Within rev-vdW-DF2, a layer of ethylbenzene adsorbed on the Mo(110) surface (1.12 nm² cell, PhEt: ethylbenzene) (remark: a forced packing, past saturation) is found to have a work function for an areal density of 3.6 adsorbates per nm² of 3.23 eV and a q<sub>Bader</sub> per adsorbate (average, 3.6 nm⁻²) of -1.13 e.

CH<sub>2</sub>CHCHCH<sub>2</sub>/Ru(0001) (surface cell area 1.02 nm²) was studied in rev-vdW-DF2 (remark: a forced packing, past saturation), where its work function for an areal density of 4.9 adsorbates per nm² equals 3.86 eV and its q<sub>Bader</sub> per adsorbate (average, 4.9 nm⁻²) equals -0.41 e.

Within r²SCAN+rVV10, a full inhibitor layer of 1-hexyne (bound by BuCCH → C6H9* + ½ H2) on clean Cu(111) (grafting density 6.1 molecules/nm², 1.48 nm² simulation cell) is found to have a Φ of 2.50 eV.

Within rev-vdW-DF2, an adlayer of atomic C on Ir(211) (1.09 nm² cell) (remark: the surface itself rearranges; at best metastable in rev-vdW-DF2; lies above a mixture of thinner and denser layers in rev-vdW-DF2; may be far too high, as forms that rebuild the surface were set aside) is found to have a work function for an areal density of 12.8 adsorbates per nm² of 5.58 eV and a q<sub>Bader</sub> per adsorbate (average, 12.8 nm⁻²) of -0.47 e.